Computed values

crystal	space group	theory	remark	energy of mixing from SnGe2Si9 and SnC2Si9 in the Cm structure [meV/atom]
SnGeCSi<sub>9</sub>	Cm	PET-OMAD-S (machine-learned potential)	doubtful: the cell and its end members may not have kept one structure	-1.304